Crystal & Functional & Remark & Result \\
\hline
AlP$_{0.6875}$As$_{0.3125}$/Al$_{0.6875}$In$_{0.3125}$P heterostructure grown on GaAs(001) & HSE06 with spin–orbit coupling & - & E$_c$(Al0.6875In0.3125P) - E$_c$(AlP0.6875As0.3125) 0.171 eV; E$_v$(AlP0.6875As0.3125) - E$_v$(Al0.6875In0.3125P) 0.035 eV; calculated bandgap of AlP0.6875As0.3125 1.880 eV; calculated bandgap of Al0.6875In0.3125P 2.087 eV \\
R-3c ScBO3(10-14) on Pnma ScAlO3(100) & r2SCAN+rVV10 with HSE06 band edges & - & E$_v$(ScBO$_3$) - E$_v$(ScAlO$_3$) -0.30 eV; E$_c$(ScBO$_3$) - E$_c$(ScAlO$_3$) -0.52 eV \\
In$_{0.125}$Al$_{0.0625}$Ga$_{0.8125}$Sb/GaSb heterostructure grown on GaSb(001) & HSE06 with spin–orbit coupling & - & E$_c$(GaSb) - E$_c$(In$_{0.125}$Al$_{0.0625}$Ga$_{0.8125}$Sb) 0.026 eV; E$_v$(In$_{0.125}$Al$_{0.0625}$Ga$_{0.8125}$Sb) - E$_v$(GaSb) 0.025 eV; calculated bandgap of In$_{0.125}$Al$_{0.0625}$Ga$_{0.8125}$Sb 0.539 eV; calculated bandgap of GaSb 0.589 eV \\
Ia-3 Lu2O3(110) on F-43m ZnSe(110) & r2SCAN+rVV10 & - & work of separation W$_{sep}$ 0.70 J/m2; closest atomic contact across the interface 1.93 Å; interface dipole (ID) -1.60 eV \\
Fd$\bar{3}$m ScNi$_2$ (110)/Pm$\bar{3}$m SrTiO$_3$ (110) interface & r2SCAN+rVV10 with HSE06 band edges & this method failed a lab check: a barrier's change between two metals on one substrate & electron barrier height 0.09 eV; hole barrier height 3.24 eV \\
BAs (001) with a ZrRuSi overlayer & r2SCAN with HSE06 band edges & this method failed its lab check & electron barrier height 0.77 eV; hole barrier height 0.99 eV \\
Fm$\bar{3}$m LuS (100)/P2/c Lu$_2$WO$_6$ (100) interface & r2SCAN+rVV10 & this method failed a lab check: work of separation & work of separation W$_{sep}$ 2.05 J/m2 \\
Fm$\bar{3}$m ScS (100)/I$\bar{4}$2d CaGeN$_2$ (110) interface & r2SCAN+rVV10 & this method failed a lab check: work of separation & work of separation W$_{sep}$ 1.91 J/m2 \\
I4/mmm Pt$_2$Si (101)/Imm2 SrSi$_6$N$_8$ (010) interface & r2SCAN+rVV10 & - & closest atomic contact across the interface 2.17 Å; interface dipole (ID) -0.15 eV \\
Pnma TcP3(100) on Pna21 CdP2(100) & r2SCAN+rVV10 with HSE06 band edges & - & E$_v$(TcP$_3$) - E$_v$(CdP$_2$) 0.20 eV; E$_c$(TcP$_3$) - E$_c$(CdP$_2$) -0.97 eV \\
Ga$_{0.8125}$Al$_{0.1875}$As/Al$_{0.375}$In$_{0.625}$P heterostructure grown on GaAs(001) & HSE06 with spin–orbit coupling & - & E$_c$(Al0.375In0.625P) - E$_c$(Ga0.8125Al0.1875As) 0.147 eV; E$_v$(Ga0.8125Al0.1875As) - E$_v$(Al0.375In0.625P) 0.505 eV; calculated bandgap of Ga0.8125Al0.1875As 1.534 eV; calculated bandgap of Al0.375In0.625P 2.185 eV \\
I41/amd LuVO4(110) on Pnma CaSc2O4(001) & r2SCAN+rVV10 & - & work of separation W$_{sep}$ 1.52 J/m2; closest atomic contact across the interface 1.80 Å; interface dipole (ID) 1.40 eV \\
Fdd2 Y$_3$Ge$_5$ (001)/Pnma LaYO$_3$ (100) interface & r2SCAN+rVV10 with HSE06 band edges & this method failed a lab check: a barrier's change between two metals on one substrate & electron barrier height 2.71 eV; hole barrier height 3.65 eV \\
P6$_3$/mmc K$_3$P (10$\bar{1}$0)/Pnma Ca$_2$SiO$_4$ (010) stack & r2SCAN+rVV10 with HSE06 band edges & - & E$_v$(K$_3$P) - E$_v$(Ca$_2$SiO$_4$) 3.75 eV; E$_c$(K$_3$P) - E$_c$(Ca$_2$SiO$_4$) -1.31 eV \\
Pnma Co$_2$Si (101)/P4$_2$/mnm MgF$_2$ (110) interface & r2SCAN+rVV10 with HSE06 band edges & this method failed a lab check: a barrier's change between two metals on one substrate & electron barrier height 2.84 eV; hole barrier height 6.79 eV \\
Ir(001) on NaTaO3(001) (orthorhombic perovskite structure) & r2SCAN+rVV10 & this method failed a lab check: a work of adhesion's change between two substrates & work of separation W$_{sep}$ 1.61 J/m2; metal–substrate work of adhesion W$_a$ (not exceeding 2σ_metal) 1.61 J/m2; wetting angle 123 ° \\
Ir (001)/graphite-type C (0001) & r2SCAN+rVV10 & - & separation between the metal and substrate slabs 2.15 Å \\
TiN (001)/Ti-terminated CaTiO$_3$ (010) & r2SCAN+rVV10 & this method failed a lab check: a work of adhesion's change between two substrates & work of separation W$_{sep}$ 1.37 J/m2; metal–substrate work of adhesion W$_a$ (not exceeding 2σ_metal) 1.37 J/m2; wetting angle 103 ° \\
P-3m1 SiTe2(0001) on Fm-3m Au(111) & r2SCAN+rVV10 & - & work of separation W$_{sep}$ 1.00 J/m2; closest atomic contact across the interface 2.71 Å; contact potential difference Φ(SiTe$_2$) − Φ(Au) -0.17 eV \\
I$\bar{4}$2d CuGaS$_2$ (103)/I$\bar{4}$2d CuAlS$_2$ (103) stack, lattice match 4 & r2SCAN+rVV10 with dielectric-dependent hybrid r2SCAN band edges & not checked against measurements & E$_v$(CuGaS$_2$) - E$_v$(CuAlS$_2$) 0.39 eV; E$_c$(CuGaS$_2$) - E$_c$(CuAlS$_2$) -0.76 eV \\
bilayer with ZrSe$_2$ on top of PtSe$_2$ & HSE06 with r2SCAN's spin-orbit shift & - & calculated bandgap of PtSe$_2$ 1.741 eV; calculated bandgap of ZrSe$_2$ 1.075 eV \\
InAlAs$_2$ (001) with a Ta$_3$B$_4$ overlayer & r2SCAN & - & interface energy per unit area 1.82 J/m2 \\
P2$_1$3 CoSi (110)/P2$_1$/m TiS$_3$ (001) interface & r2SCAN+rVV10 & - & closest atomic contact across the interface 2.20 Å; interface dipole (ID) 0.04 eV \\
P21/c Pd7Se2(001) on Pm-3m ScPt3(100) & r2SCAN+rVV10 & - & work of separation W$_{sep}$ 3.63 J/m2; closest atomic contact across the interface 2.72 Å; contact potential difference Φ(Pd$_7$Se$_2$) − Φ(ScPt$_3$) 0.05 eV \\